Calculations on the gas-phase reaction WOF₄ + CH₃C(O)OH → WO(CH₃C(O)O)F₃ + HF with ωB97M-V//ωB97X-D3(BJ) (remark: this method missed its lab check on transition metals' reaction enthalpies) yield a H(products) − H(reactants) at 298 K of 0.8 kJ mol⁻¹, a molar Gibbs energy change on reaction at 100 °C and a pressure of 1 bar of 11.5 kJ mol⁻¹, a molar Gibbs energy change on reaction at 200 °C and a pressure of 1 bar of 14.2 kJ mol⁻¹, a molar Gibbs energy change on reaction at 300 °C and a pressure of 1 bar of 16.8 kJ mol⁻¹ and a molar Gibbs energy change on reaction at 400 °C and a pressure of 1 bar of 19.3 kJ mol⁻¹. Calculations on Li on Al's site next to S on N's site in wurtzite AlN in P63mc (charge +1, spin 1, about Cs symmetry, nucleus: Al with 4 N at 1.87 to 1.89 Å, 1.89 Å from the atom with the most spin, mean of 4 alike) with PBEsol on HSE06 geometries yield a ²⁷Al CQ of -3.23 MHz and a Voronoi spin population of the atom of 0.000 electrons. With harmonic transition-state theory on RPBE//rev-vdW-DF2, we obtain for hydrogenation of the surface acac ligand to Hacac* by NH₃*, leaving NH₂*, on Rh(100) (Hacac: acetylacetone (enol), acac: acetylacetonate) a log₁₀(k1/s⁻¹), forward step, per site with θ = 1 for each adsorbed reactant, T = 200 °C of 2.3, a log₁₀(k1/s⁻¹), forward step, per site with θ = 1 for each adsorbed reactant, T = 300 °C of 3.8, a log₁₀(k1/s⁻¹), forward step, per site with θ = 1 for each adsorbed reactant, T = 400 °C of 4.9 and a log10 of the site-normalized backward rate constant in s⁻¹ at unit coverages, 300 °C of 5.8. With r2SCAN, we obtain for a free-standing 1.14 nm thick (110) film of WSi2 in I4/mmm (5 atomic layers, with 5.6 N atoms/nm² adsorbed in an ordered layer on the top face, 300 K, current along [1-1-1], by projection on atomic spheres) a G_ads/G_total (ballistic, adsorbed N) of 3.5 %, a fraction of the ballistic conductance carried by layer 1 from the top (W/Si) of 26.7 %, a fraction of the ballistic conductance carried by layer 2 from the top (W/Si) of 16.1 %, a fraction of the ballistic conductance carried by layer 3 from the top (W/Si) of 11.3 %, a fraction of the ballistic conductance carried by layer 4 from the top (W/Si) of 11.2 % and a fraction of the ballistic conductance carried by layer 5 from the top (W/Si) of 31.1 %. With optB88-vdW//rev-vdW-DF2, we obtain for the surface reaction Ru(CH₂CHCHCH₂)(CO)₃_ads → Ru(CH₂CHCHCH)(CO)₃_ads + H_ads on Ru(0001) with 7.5 × 10¹⁴ cm⁻² of preadsorbed NH (1.59 nm² cell) (remark: the same calculation in rev-vdW-DF2 missed its lab check on clean surfaces' barriers; a ligand is bound by another atom than usual; the layer has a lower arrangement that the search missed) a forward activation barrier from the adsorbed reactant of 0.59 eV. Calculations on an extra B atom in amorphous Ti42Si8N50 (in one cell, at the highest saddle of the easiest endless path, with nearby atoms N 1.50, N 1.52, Ti 2.13, Ti 2.13, Ti 2.27, Ti 2.34, Ti 2.47, Ti 2.65 Å away, without zero-point energy) with r2SCAN (remark: not checked against measurements; a most stable site has a host atom moved to another place, and a lower one may have been missed; for H in metallic glasses such barriers are mostly above the measured ones; a learned potential made the glass) yield an activation energy for diffusion of 3.23 eV. With RPBE//r²SCAN+rVV10, we obtain for the removal of one surface atom as ZrI4(g) on initially clean ZrN(100) after adsorption of 4.8 I atoms per nm² (0.84 nm² cell) (remark: not checked against measurements; an upper bound) a minimum removal energy over the sites sampled, any ligands coming from the surface of 4.39 eV. With RPBE on r²SCAN+rVV10 geometries, we obtain for a shorted capacitor of polar (Pca21) Hf0.5Zr0.5O2 (001) between RuAl(110) electrodes (8 cation planes thick, ordered alloy, CsCl-type RuAl strained to fit the film, abrupt single-domain model, polarization counted from cubic fluorite, with 1/2 O added for each outermost cation at its top interface, polarized away from the top interface) (remark: not checked against measurements) a change in conduction band offset at the top electrode relative to the stoichiometric interface of 0.02 eV. With RPBE//r²SCAN+rVV10, we obtain for the etch step (*O)3Si(CH3) + HF(g) + NH3(g) → (*O)2SiF(CH3) + *OH + NH3(g) (HF breaking the Si-O back bond, with NH3 as the proton's relay) on Si-CH₃-terminated α-cristobalite SiO₂(101) at 4.9 groups nm⁻² (1.63 nm² cell) (remark: r2SCAN+rVV10 missed its lab check on barriers; the saddle may be that of another motion) an Ea (from the adsorbed state) of 1.69 eV, a ΔE‡ measured from the separated reactants of 1.23 eV, a transition-state energy relative to the adsorbed products of 0.46 eV and an effective barrier (largest energy rise from an earlier to a later state along the pathway, including desorption) of 1.69 eV. Calculations on a shorted FeCAP made of (001)-oriented Pca21 Hf₀.₅Zr₀.₅O₂ and (111)-oriented, tantalum-terminated TaC electrodes (8 cation planes thick, ordered alloy, rock-salt TaC strained to fit the film, abrupt single-domain model, polarization counted from cubic fluorite) with TASK on r²SCAN+rVV10 geometries (remark: the same calculation in r2SCAN+rVV10 missed its lab check; includes any change in the interface's bonding) yield an n-type Schottky barrier for P away from the electrode relative to P toward it of -0.81 eV. With RPBE//rev-vdW-DF2, we obtain for the formation of Al(CH₃)₂* and H* from AlH(CH₃)₂* on the Al/Co-terminated CoAl(110) slab with CO preadsorbed at a surface density of 6.6 nm⁻² (0.91 nm² cell) (remark: this method puts whole depositions too far uphill) an energy change of the surface reaction, each species adsorbed on its own of -0.62 eV. With RPBE//rev-vdW-DF2, we obtain for the reaction Ru(C2H5)Cl(CO)3* → Ru(C2H4)Cl(CO)3* + H* on Al/Ru-terminated RuAl(110) (remark: a ligand is bound by another atom than usual) a forward activation barrier from the adsorbed reactant of 1.71 eV.